When the Al_Pt[0] defect in Al₆BaPt (P4/mmm, #123) (32-atom simulation cell) is calculated with PBEsol, the N(E) within ~0.4 eV of EF is 0.264 states/eV per atom.
When the v_Mo[0] defect (site 3 of 3) in Mo₅V₂W₅ (C2/m, #12) (36-atom simulation cell) is calculated with HSE12, the N(E) within ~0.4 eV of EF is 0.387 states/eV per atom.
When the V_Sc[0] defect in Al₃Cu₂Hf₂NiSc (Amm2, #38) (36-atom simulation cell) is calculated with PBEsol, the N(E) within ~0.4 eV of EF is 0.653 states/eV per atom.
We ran HSE06 on the Li_Ag defect (site 2 of 2) in Ag₂AuGeSe₄ (I-4, #82) (site fraction 1/8) and found that its N(E) within ~0.4 eV of EF is 0.456 states/eV per atom.
When C₂OZr₃ (C2/m, #12) is calculated with HSE06, the N(E) within ~0.4 eV of EF is 0.214 states/eV per atom.
When Ag₄Ga₃La₂Zn (P-4m2, #115) is calculated with r2SCAN, the N(E) within ~0.4 eV of EF is 0.603 states/eV per atom.
When the V_Ir[0] defect in IrNb₈ (Fmmm, #69) (36-atom simulation cell) is calculated with PBEsol, the N(E) within ~0.4 eV of EF is 0.980 states/eV per atom.
When Ir substituting for Co (site 1 of 2) in Co2NiCuAl4 (Pmm2) (1 in 8) is calculated with optB86b-vdW, the N(E) within ~0.4 eV of EF is 0.396 states/eV per atom.
We ran HISS on Ba3Cu3Si2 (R-3m) and found that its N(E) within ~0.4 eV of EF is 0.343 states/eV per atom.
We ran HSE06 on the V_Zn[0] defect (site 1 of 2) in GeRh₄TiZn₂ (P4/mmm, #123) (32-atom simulation cell) and found that its N(E) within ~0.4 eV of EF is 0.174 states/eV per atom.
We ran r2SCAN on the Hf_Zr defect (8-fold site) in Pb₃TeZr₅ (P6₃/mcm, #193) (site fraction 1/20) and found that its N(E) within ~0.4 eV of EF is 0.470 states/eV per atom.
We ran MN12-SX on Pt6Pd2Cu (P-6m2) and found that its N(E) within ~0.4 eV of EF is 0.695 states/eV per atom.
We ran PBEsol on the Pd_Sn defect in IrSn₂ (Fm-3m, #225) (site fraction 1/16) and found that its N(E) within ~0.4 eV of EF is 0.473 states/eV per atom.
We ran r2SCAN on the W_Hf defect in HfN₂Zr (Pmmn, #59) (site fraction 1/8) and found that its N(E) within ~0.4 eV of EF is 0.281 states/eV per atom.
When N₈UW₃ (Pm-3m, #221) is calculated with TM, the N(E) within ~0.4 eV of EF is 0.575 states/eV per atom.
We ran PBEsol on the V_Ni[0] defect (next to 4 Fe, 2 Ni, 2 Pd and 4 Pt) in Fe₃Ni₄PdPt₄ (Pm, #6) (24-atom simulation cell) and found that its N(E) within ~0.4 eV of EF is 0.934 states/eV per atom, its spin polarization near the Fermi level is -48.14 %, its M_tot per cell is 27.03 Bohr magnetons and its max. atomic spin moment ms is 3.163 Bohr magnetons.
We ran HSE06 on Cu₂Si (P4/nmm, #129) and found that its N(E) within ~0.4 eV of EF is 0.244 states/eV per atom.
We ran WC+SOC on BaNi₃Zn₂ (P6/mmm, #191) and found that its N(E) within ~0.4 eV of EF is 0.528 states/eV per atom.
When the V_Ni[0] defect in gersdorffite (nickel arsenic sulfide) (P2₁3, #198) (24-atom simulation cell) is calculated with HISS, the N(E) within ~0.4 eV of EF is 0.283 states/eV per atom.
We ran SG4 on the V_La[0] defect in LaScSn₆ (P4/mmm, #123) (32-atom simulation cell) and found that its N(E) within ~0.4 eV of EF is 0.538 states/eV per atom.
When Ca2Zn6Si3 (P31m) is calculated with r2SCAN, the N(E) within ~0.4 eV of EF is 0.206 states/eV per atom.
When TiTaNi2Al2Si2 (Pmm2) is calculated with PBEsol, the N(E) within ~0.4 eV of EF is 0.694 states/eV per atom, the Voigt–Reuss–Hill shear modulus is 68.58 GPa, the isotropic Young's modulus in the Voigt–Reuss–Hill (VRH) scheme is 179.1 GPa, the frequency of the highest optical mode at Γ in the computed cell is 413.4 cm⁻¹, the Voigt-Reuss-Hill Poisson ratio ν_VRH is 0.306 and the vL (polycrystal) is 5.929 km s⁻¹.
When AgAl₃Co₂ (P4/mmm, #123) is calculated with LDA, the N(E) within ~0.4 eV of EF is 0.466 states/eV per atom.
When Mg4Pt2Ag (R-3m) is calculated with vdW-DF2, the N(E) within ~0.4 eV of EF is 0.331 states/eV per atom.
When In₅S₇ (C2/m, #12) is calculated with SOGGA, the N(E) within ~0.4 eV of EF is 0.151 states/eV per atom.
When the Cu_Ga[0] defect (5-fold site) in Cu₄Ga₃La₂Sn (P-4m2, #115) (30-atom simulation cell) is calculated with r2SCAN, the N(E) within ~0.4 eV of EF is 0.509 states/eV per atom.
We ran HISS on a neutral Au vacancy (site 2 of 3) in NiAu5Cu6 (Cmmm) (36-atom cell) and found that its N(E) within ~0.4 eV of EF is 0.211 states/eV per atom.
We ran HSE12 on the Hf_Au[0] defect in AuHf₄N₂Sn (P-6m2, #187) (32-atom simulation cell) and found that its N(E) within ~0.4 eV of EF is 0.311 states/eV per atom.
We ran LDA on Pb substituting for Bi (site 2 of 3) in Sc3Bi2Se (C2/m) (1 in 12) and found that its N(E) within ~0.4 eV of EF is 0.436 states/eV per atom.
When the La_Ca[0] defect in CaLaSe₂ (I4₁/amd, #141) (32-atom simulation cell) is calculated with r2SCAN, the N(E) within ~0.4 eV of EF is 0.403 states/eV per atom.
When Al₉Cu₂Pt₄ (P3m1, #156) is calculated with HSE06, the N(E) within ~0.4 eV of EF is 0.166 states/eV per atom.
When AlCu₇Y₂ (P-4m2, #115) is calculated with PBEsol, the N(E) within ~0.4 eV of EF is 0.520 states/eV per atom.